First-principles data

We ran ωB97X-D3(BJ) on gaseous ZrH(iPr)3 (name: hydridotriisopropylzirconium) and found that its largest C–Zr–H bond angle is 115 deg.